Simulation summary

Task: estimate the PBEsol ΔSCF on r²SCAN geometries result for an O atom (bonded to 1 Si at 1.68 Å and 2 Hf at 2.06 to 2.17 Å; bonded to the added Si; 3.9 Å into the monoclinic HfO2(010) from the electrode's outer plane) at Si on Hf's site (3.2 Å into the monoclinic HfO2(010) from the electrode's outer plane) in a stack of monoclinic HfO₂(010) sandwiched between Pt(111) electrodes (remark: atoms' shifts narrowly missed their lab check; one small model of the interface; atoms move off their sites; the shift's zero is unsure by a few tenths of an eV).
Answer: core-level O 1s binding-energy shift (relative to the mean line 3 to 5.5 Å from the metal in the monoclinic HfO2(010) without the defect) 0.60 eV, initial-state part of the O 1s shift (relative to the mean line 3 to 5.5 Å from the metal in the monoclinic HfO2(010) without the defect) 0.22 eV and final-state (screening) part of the O 1s shift (relative to the mean line 3 to 5.5 Å from the metal in the monoclinic HfO2(010) without the defect) 0.38 eV

Task: estimate the PBEsol on HSE06 geometries result for the As–B complex (As(N)–B(Ga)) in wurtzite gallium nitride (charge +1, spin 1/2, about Cs symmetry, nucleus: Ga with 3 N at 1.92 to 1.93 Å and 1 As at 2.31 Å, 2.31 Å from the atom with the most spin) (remark: the isotropic part lacks core polarization).
Answer: isotropic ⁶⁹Ga hyperfine coupling a -26.9 MHz and axial ⁶⁹Ga hyperfine coupling b (A∥ = a + 2b) 3.87 MHz

Q: What does RPBE//rev-vdW-DF2 give for the surface step MoBr₄* + Si* → MoBr₃* + SiBr* on an Mo(110) slab carrying 10.7 preadsorbed Si atoms per nm² (1.12 nm² cell) (remark: the clean surface was searched harder than the layer; the clean surface's value is doubtful)?
A: The energy of the transition state less that on the clean surface, both relative to the gas is 2.47 eV.

Q: What does binary-encounter-Bethe (BEB) theory on G0W0 levels//ωB97X-D3(BJ) give for gaseous Sn(NEtMe)3 (name: tris(ethylmethylamido)tin) (remark: not checked against measurements)?
A: The total electron-impact ionization cross section at 8 eV is 0.246 Å², the total electron-impact ionization cross section at 10 eV is 1.50 Å², the total electron-impact ionization cross section at 12 eV is 3.07 Å², the total electron-impact ionization cross section at 15 eV is 7.16 Å², the total electron-impact ionization cross section at 20 eV is 16.1 Å² and the total electron-impact ionization cross section at 30 eV is 28.7 Å².

Task: estimate the r²SCAN result for grain-boundary diffusion of H along the (11-23)[1-100] symmetric tilt boundary of hcp Ru (remark: this method missed its lab check).
Answer: activation energy including any defect formation (along [1-100]) 0.30 eV, activation energy including any defect formation (along [11-2-2]) 0.52 eV, activation energy in the easiest direction minus the bulk's -0.22 eV and activation energy in the easiest direction minus the bulk's, plus the segregation energy -0.42 eV

Q: What does PBEsol ΔSCF on r²SCAN+rVV10 geometries give for a C atom (bonded to 3 H and C; one of 4 alike) of intact adsorbed Zr(NEtMe)4 on pristine monoclinic ZrO₂(-111) (coverage 0.75 per nm²) (remark: its lab check passed, but had no case like this)?
A: The core-level C 1s binding energy (from the vacuum level of the adsorbate-free surface, calibrated to one measured line) is 289.75 eV.

Task: estimate the HSE06 on r²SCAN geometries result for an In atom (bonded to 5 O; 3.80 Å from the defect) at interstitial H (charge -1; as H on metal; nearest metals Ga at 1.6 Å, Ga at 2.1 Å, In at 3.1 Å, Ga at 3.3 Å and Ga at 3.4 Å) in non-crystalline In–Ga–Zn oxide with [In]:[Ga]:[Zn] = 1:4:1 (remark: such values missed their lab check, which had only other elements; a learned potential made the glass; usually not the lowest form at this charge; includes a lasting rearrangement of the glass).
Answer: quadrupole coupling C_Q of ¹¹⁵In -323 MHz

Q: What does r²SCAN give for Mo₃Al (space group Pm-3n, No. 223) (Cr3Si-type structure, in tension along [100], other stresses relaxed)?
A: The lowest phonon frequency (over a small supercell's wavevectors without the translations, negative if imaginary, at 12.5% tensile strain) is 2.68 THz and the lowest phonon frequency (over a small supercell's wavevectors without the translations, negative if imaginary, at 17.5% tensile strain) is 1.23 THz.

Q: What does PBEsol on HSE06 geometries give for an O vacancy with added N (charge +5; 1.6 Å into the amorphous In2O3 from the interface; nearest its centre are N at 0.0 Å, O at 1.2 Å and O at 1.2 Å) in a stack of all-amorphous HfO₂-on-In₂O₃ stack (remark: atoms' shifts narrowly missed their lab check; one small model of the interface; includes a wider rearrangement of the stack; atoms move off their sites)?
A: The initial-state Hf 4f binding-energy shift caused by the defect (one atom 3.4 Å from the defect's centre, the lower in value of 2 sorts there) is -0.01 eV, the initial-state Hf 4f binding-energy shift caused by the defect (one atom 3.4 Å from the defect's centre, the higher in value of 2 sorts there) is 0.91 eV, the initial-state In 3d binding-energy shift caused by the defect (one atom 3.4 Å from the defect's centre) is 0.90 eV and the initial-state In 3d binding-energy shift caused by the defect (one atom 3.5 Å from the defect's centre) is 0.98 eV.

Task: estimate the result of a mean-field microkinetic model on optB88-vdW//rev-vdW-DF2 (worse than guessing on published processes) for the Pt(acac)2–CH₃CH₂I–H₂ thermal ALD process for Pt on Pt(111) (doses: 10 Pa for 2 s then 100 Pa for 10 s then 100 Pa for 10 s, with 5 s purges, acac: acetylacetonate) (remark: this model missed its lab check; the model has no sink for the precursor's carbon, so any that stays limits growth; self-limited growth, with solid C favoured).
Answer: net Pt growth per cycle (100 °C) 2.0 atoms/nm² and net Pt growth per cycle (200 °C) 1.6 atoms/nm²

Task: estimate the rev-vdW-DF2 result for CH₃N(CH₂)CH₃* → CH₃N(CH₂)CH₂* + H* on the Al-terminated Ni₂Al₃(10-11) surface (remark: not checked against measurements).
Answer: reaction energy (each species adsorbed separately) -0.43 eV

Q: What does r²SCAN+rVV10 give for an N atom (in C9H17N2Zr; bonded to 2 C and Zr; one of 2 alike) of the adsorbed product of the step Si-H* + ZrCp(NMe2)3 → Si-Zr(C5H5)(NMe2)2* + HNMe2 on H-terminated Si(100)-(2×1) (one H per dimer atom) (coverage 0.85 per nm²) (remark: the product may have lower forms)?
A: The bond length N-C is 1.45 Å, the bond length N-Zr is 2.05 Å and the height above the adsorbate-free surface's top heavy atom is 3.4 Å.

Q: What does r²SCAN give for P-substituted InGaZnO₄ (R3m, 11.1% of the Ga sublattice, 1.4×10²¹ cm⁻³) (crystal with Ga and Zn in separate layers, periodic array of neutral dopants, at the undoped r2SCAN lattice, site symmetry m, no spin-orbit coupling) (remark: not checked against measurements; another form is close in energy, and other methods may prefer it)?
A: The dopant scattering potential for electrons (rms matrix element times cell volume, between states 0.73 Å⁻¹ apart and 1.51 eV from the band edge) is 7 eV Å³.

Task: estimate the HSE06 result for ZrO₂ (polar orthorhombic, No. 29) doped with La on 3.12% of cation sites and H on 1.56% of anion sites (stress-free, one quasi-random Zr31LaO63H cell) (remark: not checked against measurements).
Answer: Hill bulk modulus 202 GPa and Hill shear modulus 105 GPa

Q: What does r²SCAN+rVV10 give for AsH₃ on hydroxylated wurtzite-phase ZnO(0001) carrying 5.6 μ-OH groups per nm² (coverage 0.92 per nm², intact) (remark: the slab has an unscreened polarization field)?
A: The net Bader charge on the adsorbate is 0.01 e and the vacuum level shift on adsorption is 0.02 eV.

Task: estimate the HSE06 on r²SCAN geometries result for a Ga atom (bonded to 5 O at 1.88 to 2.10 Å) in non-crystalline In–Ga–Zn oxide with [In]:[Ga]:[Zn] = 2:3:1 (defect-free, quenched sample 4) (remark: such values missed their lab check; a learned potential made the glass).
Answer: quadrupole coupling C_Q of ⁷¹Ga 20.2 MHz